Calculated properties

Q: What does HISS give for an O vacancy with added F near the interface of SiO2 on Si0.5Ge0.5(001) strained to Si (0.3 Å into the Si0.5Ge0.5 from interface 1) (remark: one site in one model; the same calculation in HSE06 missed its lab check)?
A: The trap energy ET − EV for the +1/-1 transition, with respect to the Si0.5Ge0.5 valence band is 0.72 eV.